Calculated properties

Task: estimate the r²SCAN result for a (111) slab of cubic strontium magnesium nitride Sr6Mg2N (Fm-3m) (top layer Mg, then 3 Sr).
Answer: azimuthally averaged tensile surface stress 0.0 N/m

Q: What does r2SCAN with HSE06 band edges give for La substituting for Sr in monoclinic Sr2Bi2O2S3 (C2/m)?
A: The transition level (-/+) above Ev is 1.86 eV and the transition level (-/+) below Ec is 0.22 eV.

Task: estimate the r²SCAN result for a (100) slab of A15 Zr3Au (Pm-3n) (top layer a half layer of Zr, then Zr2Au).
Answer: azimuthally averaged tensile surface stress 1.8 N/m

Task: estimate the r²SCAN result for the (110) surface of CdSiAsP (I212121) (ending in P over CdSi, from the bulk band edges).
Answer: IP 5.35 eV

Q: What does r2SCAN with HSE06 band edges give for a Mg-on-K antisite defect in tetragonal potassium magnesium hydride K2MgH4 (I4/mmm)?
A: The donor level (0/+) above Ev is 3.31 eV, the donor level (0/+) below Ec is 1.20 eV, the acceptor level (-/0) above Ev is 3.62 eV and the acceptor level (-/0) below Ec is 0.89 eV.

Task: estimate the r²SCAN result for a (001) slab of triclinic copper indium aluminum selenide Cu4In3AlSe8 (P1) (top layer Se, then In and Se, from the bulk band edges).
Answer: IP 5.20 eV

Q: What does r²SCAN give for a (101) slab of orthorhombic Cs2TeO4 (Pnma) (top layer 2 O, then Cs)?
A: The outward relaxation of surface O atoms relative to the slab center is -0.16 Å.

Q: What does r²SCAN give for dilute B substituting for Ge in orthorhombic nickel germanide NiGe2 (Cmce)?
A: The heat of solution ΔH_sol at the solubility limit is 1.65 eV and the solute misfit volume is -10.5 Å³ per solute atom.

Q: What does r2SCAN+rVV10 give for the (0001) surface of Bi3Se4 (R-3m) (ending in Se over Bi)?
A: The work function φ is 4.68 eV.

Q: What does RPA+ on r2SCAN's orbitals give for diffusion of Al-site Ga via Al vacancies in aluminum nitride AlN (wurtzite, 3- charge state) (remark: this method missed its lab check)?
A: The migration energy within the (0 0 1) plane is 2.16 eV.

Task: estimate the r²SCAN result for the (001) surface of MgIr4ZnGa2 (P4/mmm) (ending in half a plane of MgGa over 2 Ir).
Answer: azimuthally averaged tensile surface stress 2.7 N/m

Q: What does r²SCAN give for a (101) slab of tetragonal MnPt4Zn3 intermetallic (I4/mmm) (top layer a half layer of Zn, then Pt, Zn, Pt and Mn)?
A: The outward relaxation of surface Zn atoms relative to the slab center is -0.18 Å.

Task: estimate the r2SCAN+rVV10 result for a (001) slab of orthorhombic barium yttrium sulfide BaY2S4 (Pnma) (top layer S, then BaS, from the bulk band edges).
Answer: conduction band minimum below the vacuum level 3.73 eV

Task: estimate the r2SCAN with HSE06 band edges result for Si on As's site in Ag2CuAsO4 (P1) (in the growth that favours it most) (remark: further charges may be stable).
Answer: defect formation energy of the -1 charge state for EF at the valence band edge 2.06 eV

Task: estimate the r2SCAN with HSE06 band edges result for interstitial Ta in triclinic bismuth tantalum oxide Bi4Ta2O11 (P-1) (remark: further charges may be stable).
Answer: transition level (4+/5+) above Ev 2.46 eV, transition level (4+/5+) below Ec 1.59 eV, transition level (3+/4+) above Ev 2.53 eV, transition level (3+/4+) below Ec 1.52 eV, transition level (+/3+) above Ev 3.15 eV and transition level (+/3+) below Ec 0.91 eV

Q: What does DD-RSH-CAM give for O on Se's site in zinc-blende MgSe (F-43m)?
A: The donor level (0/+) above Ev is 0.42 eV, the donor level (0/+) below Ec is 4.20 eV, the acceptor level (-/0) above Ev is 4.59 eV and the acceptor level (-/0) below Ec is 0.03 eV.